We ran ωB97M-V/SMD//B3LYP-D4 on the cleavage of the Si–O bond by aqueous OH⁻ in the SiF3-OSiH3 cluster model of SiO2 (extra explicit waters: 2, etchant: 1 M, mechanism: associative) (remark: this method missed its lab check; no saddle was found, so a constrained structure stands in for it) and found that its electronic energy of TS1 (Si–O bond formation and H transfer) relative to the separated reactants is -22.0 kJ/mol.